Computed values

According to DFT-r2SCAN, the 197Au Mössbauer spectrum of Sr2PdAuAs2 (P-6m2) has a ΔEQ(Au) of 4.17 mm/s, a principal EFG component Vzz at the Au site of 39.3 ×10²¹ V/m² and an EFG asymmetry (Au) of 0.00.
According to r2SCAN+rVV10, the 197Au Mössbauer spectrum of BiAuIn4Se8 (R3m) has a ΔEQ(Au) of -0.84 mm/s, a principal EFG component Vzz at the Au site of -7.91 ×10²¹ V/m² and an EFG asymmetry (Au) of 0.00.
At the DFT-r2SCAN level, gold-197 Mössbauer spectra of tetragonal La2Ir4AuSb3 (P-4m2) shows a ΔEQ(Au) of 0.25 mm/s, a principal EFG component Vzz at the Au site of 2.34 ×10²¹ V/m² and an EFG asymmetry (Au) of 0.00.
At the DFT-r2SCAN level, the 197Au Mössbauer spectrum of Nb2AuB2 (Cmmm) shows a ΔEQ(Au) of 1.11 mm/s, a principal EFG component Vzz at the Au site of 9.70 ×10²¹ V/m² and an EFG asymmetry (Au) of 0.69.
According to DFT-r2SCAN, iridium-193 Mössbauer spectra of rhombohedral NaBa3IrO6 (R-3c) has a ΔEQ(Ir) of 3.62 mm/s, a principal EFG component Vzz at the Ir site of 23.4 ×10²¹ V/m² and an EFG asymmetry (Ir) of 0.14.
According to DFT-r2SCAN, tin-119 Mössbauer spectra of triclinic Sr4ZnSn (P-1) has a ΔEQ(Sn) of -0.85 mm/s, a principal EFG component Vzz at the Sn site of 9.66 ×10²¹ V/m² and an EFG asymmetry (Sn) of 0.59.
According to DFT-r2SCAN, gold-197 Mössbauer spectra of orthorhombic BaLaAuSi3 (Fmmm) has a ΔEQ(Au) of 4.22 mm/s, a principal EFG component Vzz at the Au site of 39.7 ×10²¹ V/m² and an EFG asymmetry (Au) of 0.15.
At the DFT-r2SCAN level, iridium-193 Mössbauer spectra of tetragonal Rh6IrPd (P4/mmm) shows a ΔEQ(Ir) of -0.35 mm/s, a principal EFG component Vzz at the Ir site of -2.28 ×10²¹ V/m² and an EFG asymmetry (Ir) of 0.00.